According to AM05, the La-Y-Zn-Ga compound LaYZnGa [Imm2, No. 44] has an average DOS within approximately ±0.4 eV of the Fermi level of 0.789 states/eV per atom. According to hybrid DFT (HSE06), Rb₂Ag₂ThO₄ (rubidium silver thorium oxide) [C2/m, No. 12] (lattice fixed to that of Rb₂Na₂ThO₄) has a calculated band gap Eg of 2.49 eV. According to Hartree-Fock, Ca2Sb2O7 [C2/m] has a calculated direct gap Eg,dir of 13.51 eV. Experimentally, unstrained Nb (Im-3m) has a band gap of 0 eV (a metal, no gap). At the hybrid DFT (HSE06) level, Nb (niobium metal) [Fddd, No. 70] (+1.5% biaxial strain parallel to (010), zero out-of-plane strain) shows a calculated band gap Eg of 0.00 eV.